DFT-r2SCAN gives Cu6InSn in Pmm2 a N(E) within ~0.2 eV of EF of 0.332 states/eV per atom. rVV10 gives SnMoSSe3 in P3m1 a N(E) within ~0.2 eV of EF of 0.398 states/eV per atom. SCAN predicts that Ba2Bi in I4/mmm has a N(E) within ~0.2 eV of EF of 0.480 states/eV per atom. DFT-PBEsol gives PtCo3SnS2 in R-3m (remark: doubtful) a N(E) within ~0.2 eV of EF of 0.835 states/eV per atom and a spin polarization around the Fermi energy of -6.24 %. DFT-PBEsol predicts that CsCl-type ruthenium aluminide has a N(E) within ~0.2 eV of EF of 0.779 states/eV per atom and a mean Fermi velocity ⟨vF⟩ of 5.673 10⁵ m/s. DFT-PBEsol predicts that Ba2HfTiSe6 in P-3m1 (+3% uniaxial strain parallel to [0001]) has a N(E) within ~0.2 eV of EF of 0.261 states/eV per atom, a strain energy Es of 6.039 meV/atom and an axial stress under uniaxial loading (tensile positive) of 2.519 GPa. DFT-PBE predicts that TiMoSi4 in Amm2 has a N(E) within ~0.2 eV of EF of 0.618 states/eV per atom. revTPSS gives AgIn2Bi in P4/mmm (remark: doubtful) a N(E) within ~0.2 eV of EF of 0.443 states/eV per atom and a mean Fermi velocity ⟨vF⟩ of 9.408 10⁵ m/s. revTPSS predicts that Nb6CoCu in Pm-3 (-0.8% uniaxial strain parallel to [001]) has a N(E) within ~0.2 eV of EF of 0.961 states/eV per atom. RPBE gives K2OsBr6 (potassium hexabromoosmate) in Fm-3m (+2% [001] uniaxial strain, lateral dimensions fixed) a N(E) within ~0.2 eV of EF of 0.546 states/eV per atom, a spin polarization around the Fermi energy of -99.21 % and a maximum spin magnetic moment on a single atom of 1.321 Bohr magnetons. DFT-r2SCAN predicts that ZrSi in P63/mmc (remark: doubtful: the k-mesh, or the interpolation on it, may be too coarse) has a N(E) within ~0.2 eV of EF of 0.297 states/eV per atom and a mean Fermi velocity ⟨vF⟩ of 4.836 10⁵ m/s. BLYP predicts that RuCoNiSi6 in I4mm has a N(E) within ~0.2 eV of EF of 0.395 states/eV per atom. DFT-r2SCAN gives WSiC2 in P63mc (+3% uniaxial strain parallel to [11-20]) a N(E) within ~0.2 eV of EF of 0.314 states/eV per atom. RPBE gives CuZr in Cm (+2.4% uniaxial strain parallel to [100]) a N(E) within ~0.2 eV of EF of 0.985 states/eV per atom. PBE+D3(BJ) gives NbWN2Br2 in Cm a N(E) within ~0.2 eV of EF of 0.300 states/eV per atom. SCAN gives CaLaSn6 in P4/mmm (+2% biaxial strain in the (110) plane) a N(E) within ~0.2 eV of EF of 0.442 states/eV per atom.